{"compound": "Sr(NO₃)₂", "space_group": "No. 205", "method": "GGA-PBE", "elastic stiffness constant C33 [GPa]": 38.1, "elastic stiffness constant C44 [GPa]": 13.9, "elastic stiffness constant C66 [GPa]": 13.9, "experiment": "C44 = 15.9 GPa (cubic, single crystal, 293 K)"}
{"compound": "Nd₄InSbS₉", "space_group": "No. 96", "method": "DFT-LDA", "remark": "4f levels left out", "computed smallest direct gap [eV]": 1.98}